amorphous GeS2, reaction S-S + HBr → S-Br + H-S of one molecule with one S-S bond, at one 2.06 Å bond picked for a low product, with the attacked S bonded to 1 S and 1 Ge, and the leaving S to 1 S and 1 Ge at an angle of 114° to the bond, before the molecule comes by r2SCAN+rVV10 (remark: a learned potential made the glass) → q_Bader(attacked S) -0.30 e, net atomic charge of the leaving S from Bader analysis -0.30 e